With HISS, we obtain for a near-interface Si dangling bond backed by three Si, HfO2 on Si(001) (0.6 Å into the Si from interface 1, the upper (001) face of Si against HfO2, total charge 0, reaction: Si-F + H2O → Si-OH + HF) (remark: one path at one site in one model; the bonds that change differ from those named; an end point may not be fully relaxed; more than one step, with one saddle converged; the path dips below its end; not checked against measurements) a reverse barrier of 0.47 eV.
Calculations on germanium solute at the Σ11[1-10](113) symmetrical tilt grain boundary in face-centered cubic rhodium (1 solute atom per 0.84 nm²) with DFT (r2SCAN) (remark: this method missed its lab check) yield an impurity segregation energy from substitutional solution in bulk rhodium, energetically most favourable site (negative if bound) of -0.30 eV.
Calculations on an O atom (in CHO2; bonded to C, and to Zn of the surface; one of 2 alike) of the adsorbed product of the step OH* + HCOOH → O2CH* + H2O on hydroxylated wurtzite ZnO(0001) (5.6 bridging OH/nm²) (areal coverage of 0.92 per square nanometer) with r²SCAN ΔSCF on r²SCAN+rVV10 geometries (remark: not checked against measurements; the slab has an unscreened polarization field; the product may have lower forms) yield an O 1s BE shift (reference: O attached to C in HCOOH vapor) of -3.27 eV, an initial-state component of the O 1s binding energy shift with respect to O bound to C in gaseous HCOOH of -1.14 eV and a final-state component ΔE_final of the O 1s shift from O bonded to C in HCOOH gas of -2.13 eV.
Calculations on dissolved Ir in TaN (P-6m2) (rich limits set by the pure elements or spontaneous vacancies, ignoring other compounds) with optB86b-vdW on r²SCAN geometries (remark: not checked against measurements) yield a Ta-rich equilibrium activation enthalpy of interstitial diffusion, with its most stable site as the zero of energy of 9.43 eV and a N-rich equilibrium activation enthalpy of interstitial diffusion, with its most stable site as the zero of energy of 12.10 eV.
Calculations on a technetium substitutional on indium (Tc_In) in InP (total magnetic moment 2 μB for q = +2 and 1 μB for q = +1) with DFT (r2SCAN) (remark: one charge would lose its carrier to a band; such barriers missed their lab check, and real ones can be far lower) yield a classical h⁺ capture barrier (CCD curve crossing, q_initial = +1) of 0.04 eV and an activation barrier for capture of a hole at charge +1, Marcus model of 0.04 eV.
With rev-vdW-DF2, we obtain for the reaction H2* + Cl* → HCl* + H* on Ru/Si-terminated CsCl-type RuSi(110) precovered with 8.2 Cl per nm² (A = 0.97 nm²) (remark: the layer has a lower arrangement that the search missed; the surface itself rearranges; the layer rearranges into a higher form than its reference, and a lower one may exist; the search may have missed a lower arrangement of the layer) a dTS(H–H) of the breaking bond of 1.12 Å, a hydrogen-chlorine distance in the activated complex (bond being formed) of 1.50 Å, a ν_imag of the transition state (magnitude, slab frozen) of 581 cm-1, a Q_ads^TS (Bader, net) of -0.28 e and a zero-point energy correction to the forward activation energy of -0.10 eV.
Calculations on a C₃≡Si• defect near the nitrided SiO2/4H-SiC interface on the (0001) and (000-1) faces (0.7 Å into the 4H-SiC from interface 1, the Si face, (0001), of 4H-SiC against nitrided SiO2, total charge 0, reaction: Si-H + HF → Si-F + H2) with RPBE (remark: one path at one site in one model; not checked against measurements) yield a forward barrier height of 1.64 eV.
Calculations on one impact of a neutral 25 eV Kr atom on (100) surface of silicon, initially bare with p(2×2) buckled dimers, after addition of 13.5 fluorine atoms per square nanometer (polar angle 0°, aim 0.1 Å from highest Si, trajectory clearing an F at 0.8 Å above the top by 1.30 Å and an F at 0.6 Å above the top by 1.50 Å, T_slab = 0 K) with r²SCAN molecular dynamics (remark: not checked against measurements; the slab is thin for this impact; one trajectory, not a mean) yield a kinetic energy of the scattered Kr of 0.60 eV, a fraction of incident energy retained by the reflected Kr of 2.4 %, an angle of reflection θr of Kr relative to the normal of 36 deg and a scattering angle of reflected Kr relative to the incident direction of 144 deg.
Calculations on the reaction OH* + H* → O* + H2(g) (elimination from an adsorbed fragment; the group's H leaves with the other site's H) at two neighbouring top atoms (In-OH and In-H) on otherwise hydrogen-covered InN(0001) surface (H coverage of 3/4 monolayer, surface supercell of 1.30 nm²) with r²SCAN+rVV10 (remark: the surface rearranged as it relaxed) yield a zero-point vibrational energy correction to the barrier height of -0.09 eV and a ΔE_ZPE of the reaction, with the products at infinite separation of -0.18 eV.
With r²SCAN+rVV10, we obtain for the reaction GaCl3(g) → GaCl2* + Cl* (dissociative adsorption; GaCl2 goes to the Ga atom and Cl to the As atom) at two top atoms that face each other across a trough (bare Ga and bare As) on clean GaAs(110) surface (surface supercell of 1.35 nm²) a difference in zero-point energy between the transition state and the adsorbed state of -0.04 eV, a zero-point vibrational energy (ZPVE) correction to the TS energy, relative to the separated reactants of -0.01 eV, a ΔZPE_ads before reaction of 0.03 eV and a ZPE correction to the reaction energy, separated reactants → product of 0.01 eV.
With LC-ωPBE-D3(BJ)/SMD//B3LYP-D4 with no outer waters, we obtain for the aqueous conversion of [Ce(C6H5O7)(OH)(H2O)4]⁻ (distorted dodecahedral, doublet, ligand bound by 1 alcohol OH and 2 carboxyl O, protonated at coordinated alcohol O) to [Ce(C6H5O7)(OH)(H2O)3]⁻ (pentagonal bipyramidal, doublet, ligand bound by 1 alcohol OH and 2 carboxyl O, protonated at coordinated alcohol O) (balanced by liquid water; ligand, in any protonation state: citrate) (remark: not checked against measurements) a ΔG⦵ at 25 °C of -12.1 kJ/mol.
Calculations on the reaction S-S + HBr → S-Br + H-S of one molecule with one S-S bond in vitreous GeS2 (typical homopolar bond of 2.06 Å, target S with 1 S and 1 Ge neighbours, departing S with 1 S and 1 Ge neighbours, making 102° with the bond) with transition-state theory on r²SCAN+rVV10 (remark: not checked against measurements; a learned potential made the glass; may be several orders of magnitude too high; the highest of 2 saddles; rough, as the saddle's unstable mode wasn't resolved; a higher saddle may lie on the way; no tunnelling or back reaction) yield a log10(k/s⁻¹) at 25 °C, with the molecule already next to the bond of -16.4 and a log₁₀ of the pseudo-first-order rate constant per bond in s⁻¹, in equilibrium with gas at 1 bar and 25 °C of -16.4.
With harmonic transition-state theory on rev-vdW-DF2, we obtain for the reaction TiCpCl2* → TiCpCl* + Cl* on Si/Ti-terminated Ti5Si3(0001) (remark: this method missed its lab check on barriers; the program warned about an electronic state; an adsorbate's ring lies on the surface, and has nearly left its metal) a log10 of the rate constant of the forward reaction in s⁻¹ at 200 °C of 8.7, a log10 of the rate constant of the forward reaction in s⁻¹ at 300 °C of 9.4 and a log10 of the rate constant of the forward reaction in s⁻¹ at 400 °C of 9.9.
With optB88-vdW//rev-vdW-DF2, we obtain for SiH2I2* dissociation to SiHI2* + H* on the (112) face of Si-terminated tetragonal MoSi2 carrying 4.0 PF3 per nm² (A = 1.24 nm²) (remark: the same calculation in rev-vdW-DF2 missed its lab check on clean surfaces' barriers; the layer has a lower arrangement that the search missed; the surface itself rearranges; the layer rearranges into a lower form than its reference; the search may have missed a lower arrangement of the layer; only an estimate, as no saddle converged) an apparent activation energy relative to the gas-phase reactant of 0.52 eV.
Calculations on the reaction SiH4* → SiH3* + H* on Ni/Si-terminated NiSi(111) precovered with 1.3 iPr-amd per nm² (1.54 nm² cell, iPr-amd: N,N'-diisopropylacetamidinate) with r²SCAN+rVV10//rev-vdW-DF2 (remark: the same calculation in rev-vdW-DF2 missed its lab check on clean surfaces' barriers; an adsorbed state may be short-lived; no saddle was found on the path; the top lies below the separated reactants or products) yield a ΔE_max of the proposed path vs. adsorbed reactant of -0.20 eV.
With DD-r²SCAN, we obtain for a complex of a vacancy on the silicon sublattice and a phosphorus substitutional on silicon (V_Si–P_Si) in zinc-blende SiGe (F-43m) (chemically ordered alloy, total spin moment of 2 μ_B in the -1 charge state and 1 μ_B in the -2 charge state) (remark: the same atoms are lower as another defect; the spin is unsure; such values missed their lab check) a photoluminescence linewidth at 0 K for recombination of a valence-band hole with the defect in charge state -2 of 0.10 eV.